Calculated properties

## Hg₂P₂Se₆ (space group #15), self-localized hole
r²SCAN+rVV10 results
remark: no self-trapped carrier was found
polaron self-trapping energy: 0.00 eV

## SrS₃ (space group #113), excess electron self-trapped as a small polaron
r2SCAN meta-GGA results
polaron self-trapping energy: 0.47 eV
trap level below the conduction band edge: 1.61 eV
energy cost of the lattice distortion: 1.14 eV
hopping energy barrier E_hop: 0.33 eV

## Ba₂LaTaO₆ (space group #14), self-localized hole
r2SCAN meta-GGA results
polaron self-trapping energy: 0.67 eV
height of the level above the top of the valence band: 2.05 eV
energy cost of the lattice distortion: 1.38 eV

## monoclinic double perovskite Sr₂InNbO₆, self-localized hole
r2SCAN meta-GGA results
polaron self-trapping energy: 0.59 eV
height of the level above the top of the valence band: 1.74 eV
energy cost of the lattice distortion: 1.15 eV

## Cd₇ZnTe₈ (space group #216), self-localized hole
r²SCAN+rVV10 results
remark: no self-trapped carrier was found
polaron self-trapping energy: 0.00 eV

## LiPrO₂ (space group #14), self-localized hole
r2SCAN meta-GGA results
polaron self-trapping energy: 0.27 eV
height of the level above the top of the valence band: 1.16 eV
energy cost of the lattice distortion: 0.89 eV
hopping energy barrier E_hop: 0.13 eV

## YMo₂SbO₉ (space group #15), excess electron self-trapped as a small polaron
r2SCAN meta-GGA results
polaron self-trapping energy: 0.73 eV
trap level below the conduction band edge: 1.78 eV
energy cost of the lattice distortion: 1.05 eV
hopping energy barrier E_hop: 0.36 eV

## Si₂SeS₃ (space group #8), self-localized hole
r²SCAN+rVV10 results
remark: no self-trapped carrier was found
polaron self-trapping energy: 0.00 eV

## RbTmO2 (space group R-3m), self-trapped hole
r2SCAN meta-GGA results
polaron self-trapping energy: 0.49 eV
height of the level above the top of the valence band: 1.35 eV
energy cost of the lattice distortion: 0.86 eV

## BiAl2S4 (space group P4/nnc), self-trapped hole
r2SCAN meta-GGA results
polaron self-trapping energy: 0.30 eV
height of the level above the top of the valence band: 0.93 eV
energy cost of the lattice distortion: 0.63 eV

## cubic In₂Ge₂O₇, excess electron self-trapped as a small polaron
r2SCAN meta-GGA results
remark: no self-trapped carrier was found
polaron self-trapping energy: 0.00 eV

## GeIrSe (space group P21), self-trapped hole
r2SCAN meta-GGA results
remark: no self-trapped carrier was found
polaron self-trapping energy: 0.00 eV

## BaHf₂O₅ (space group #12), excess electron self-trapped as a small polaron
r2SCAN meta-GGA results
polaron self-trapping energy: 0.37 eV
trap level below the conduction band edge: 1.43 eV
energy cost of the lattice distortion: 1.06 eV

## Cd5OS4 (space group I-4m2), self-trapped hole
r2SCAN meta-GGA results
remark: no self-trapped carrier was found
polaron self-trapping energy: 0.00 eV

## ilmenite LiNbO₃, self-localized hole
r2SCAN meta-GGA results
polaron self-trapping energy: 0.77 eV
height of the level above the top of the valence band: 2.18 eV
energy cost of the lattice distortion: 1.41 eV
hopping energy barrier E_hop: 0.23 eV

## Zn₂Si₂SbAs₃ (space group #5), excess electron self-trapped as a small polaron
r2SCAN meta-GGA results
remark: no self-trapped carrier was found
polaron self-trapping energy: 0.00 eV

## YScO₂(O₂) (space group #8), self-localized hole
r2SCAN meta-GGA results
polaron self-trapping energy: 0.68 eV
height of the level above the top of the valence band: 1.84 eV
energy cost of the lattice distortion: 1.16 eV

## CsOH (space group #62), self-localized hole
r2SCAN meta-GGA results
polaron self-trapping energy: 1.10 eV
height of the level above the top of the valence band: 3.11 eV
energy cost of the lattice distortion: 2.01 eV
hopping energy barrier E_hop: 0.16 eV

## β-MgMoO₄, self-localized hole
r2SCAN meta-GGA results
polaron self-trapping energy: 0.75 eV
height of the level above the top of the valence band: 2.33 eV
energy cost of the lattice distortion: 1.58 eV
hopping energy barrier E_hop: 0.40 eV

## δ-UO₃, excess electron self-trapped as a small polaron
r2SCAN meta-GGA results
remark: The perfect crystal gains by a distortion that a defect or a carrier set off in another calculation, so it is probably unstable at 0 K, and these numbers are for the undistorted form
polaron self-trapping energy: 0.55 eV
trap level below the conduction band edge: 1.11 eV
energy cost of the lattice distortion: 0.56 eV
hopping energy barrier E_hop: 0.20 eV

## C₁₈H₃₂CdN₆O₈ (space group #5), self-localized hole
r²SCAN+rVV10 results
polaron self-trapping energy: 0.93 eV
height of the level above the top of the valence band: 2.45 eV
energy cost of the lattice distortion: 1.52 eV
hopping energy barrier E_hop: 0.63 eV

## GeP2 (space group Pbam), self-trapped electron
r²SCAN+rVV10 results
remark: no self-trapped carrier was found
polaron self-trapping energy: 0.00 eV

## Ca3(PO4)2 (space group R-3m), self-trapped hole
r2SCAN meta-GGA results
polaron self-trapping energy: 0.99 eV
height of the level above the top of the valence band: 2.54 eV
energy cost of the lattice distortion: 1.55 eV

## C₂₈H₂₀Br₂HgN₈O₂ (space group #2), self-localized hole
r²SCAN+rVV10 results
remark: no self-trapped carrier was found
polaron self-trapping energy: 0.00 eV

## RbNbO3 (space group P4mm), self-trapped electron
r2SCAN meta-GGA results
remark: no self-trapped carrier was found
polaron self-trapping energy: 0.00 eV

## SrCuSb (space group #194), self-localized hole
r²SCAN+rVV10 results
remark: no self-trapped carrier was found
polaron self-trapping energy: 0.00 eV

## HgZnS2 (space group Cm), self-trapped hole
r2SCAN meta-GGA results
remark: no self-trapped carrier was found
polaron self-trapping energy: 0.00 eV

## Na₃VO₄·3H₂O (space group #146), self-localized hole
r2SCAN meta-GGA results
polaron self-trapping energy: 0.82 eV
height of the level above the top of the valence band: 1.87 eV
energy cost of the lattice distortion: 1.05 eV

## KCuZrS₃ (space group #63), excess electron self-trapped as a small polaron
r2SCAN meta-GGA results
remark: no self-trapped carrier was found
polaron self-trapping energy: 0.00 eV

## beta-RbSmMo₂O₈, excess electron self-trapped as a small polaron
r2SCAN meta-GGA results
polaron self-trapping energy: 0.74 eV
trap level below the conduction band edge: 1.78 eV
energy cost of the lattice distortion: 1.04 eV
hopping energy barrier E_hop: 0.23 eV

## MgCd₄Se₅ (space group #82), excess electron self-trapped as a small polaron
r²SCAN+rVV10 results
remark: no self-trapped carrier was found
polaron self-trapping energy: 0.00 eV

## Lu(SeO3)F (space group P21/m), self-trapped hole
r2SCAN meta-GGA results
polaron self-trapping energy: 0.58 eV
height of the level above the top of the valence band: 1.59 eV
energy cost of the lattice distortion: 1.01 eV
hopping energy barrier E_hop: 0.12 eV